Computed values

Crystal & Case & Theory & Remark & Energy of the crystal that it was cut from relative to the bulk β (C2/m) phase [meV per cation] \\
\hline
a free-standing (11-20) film of 3 cation layers cut from α (corundum, R-3c) Ga2O3 & indexed on a 5.0 × 5.0 × 13.4 Å cell, bare & HSE06 on r²SCAN+rVV10 geometries & not checked against measurements & 73.3 \\